Crystal, Symmetry, Functional, Result
monoclinic Cu2Ag7, C2/m, DFT-r2SCAN, imaginary part of the dielectric constant due to interband transitions at 3 eV 3.0; imaginary part of the dielectric constant due to interband transitions at 5 eV 3.9
tetragonal Ba2ScPt7As3, I-4m2, DFT-r2SCAN, imaginary part of the dielectric constant due to interband transitions at 0.5 eV 57; imaginary part of the dielectric constant due to interband transitions at 0.75 eV 35; imaginary part of the dielectric constant due to interband transitions at 1 eV 32; imaginary part of the dielectric constant due to interband transitions at 1.25 eV 32; imaginary part of the dielectric constant due to interband transitions at 1.5 eV 26; imaginary part of the dielectric constant due to interband transitions at 2 eV 16
YbAuGaAl2, I4mm, DFT-r2SCAN, imaginary part of the dielectric constant due to interband transitions at 0.5 eV 95; imaginary part of the dielectric constant due to interband transitions at 0.75 eV 44; imaginary part of the dielectric constant due to interband transitions at 1 eV 16; imaginary part of the dielectric constant due to interband transitions at 1.25 eV 14; imaginary part of the dielectric constant due to interband transitions at 1.5 eV 19; imaginary part of the dielectric constant due to interband transitions at 2 eV 18
tetragonal ordered Ga0.75Al0.25, I4/mmm, DFT-r2SCAN, imaginary part of the dielectric constant due to interband transitions at 0.5 eV 165; imaginary part of the dielectric constant due to interband transitions at 0.75 eV 99; imaginary part of the dielectric constant due to interband transitions at 1 eV 78; imaginary part of the dielectric constant due to interband transitions at 1.25 eV 54; imaginary part of the dielectric constant due to interband transitions at 1.5 eV 43; imaginary part of the dielectric constant due to interband transitions at 2 eV 15